An O atom (bonded to 1 In and 2 Ga; 3.86 Å from the defect) at interstitial H (charge +1; as a hydroxyl; nearest metals Ga at 2.5 Å, Ga at 2.5 Å, Zn at 2.6 Å, In at 2.9 Å and In at 3.2 Å) in a-InGaZnO$_4$ at a low density of 4.75 g/cm³ was studied in LAK on r2SCAN geometries (remark: such values missed their lab check; a learned potential made the glass; the structure isn't a minimum in HSE06), where its quadrupole coupling C_Q of ¹⁷O equals 4.87 MHz.